Computed values

La5Si3 on InP(001) by r2SCAN -> specific interface energy γi -1.73 J m-2